compound; space group; system; theory; remark; result
bare (10-10) face of beta-Si3N4; -; "N atom (in C2H6N; bonded to 2 C, and to Si of the surface) of reacted Hf(NMe2)4 (split into C6H17HfN3 (on N and Si), H (on N) and C2H6N (on Si)), coverage 0.76 × 10¹⁴ cm⁻²"; HSE06 ΔSCF on r2SCAN+rVV10 geometries; "not checked against measurements; other products may be lower"; N 1s XPS chemical shift vs. N bonded to 2 C and one Hf in gaseous tetrakis(dimethylamido)hafnium 1.72 eV
alpha-Al2O3; R-3c; Hf on Al's site next to N on O's site, charge 0, atom: N with 3 Al at 1.84 to 1.94 Å and 1 Hf at 2.01 Å, part of the defect; PBEsol ΔSCF on r2SCAN geometries; such values missed their lab check; N 1s BE shift referenced to the nitrogen-on-oxygen defect with charge -1 0.91 eV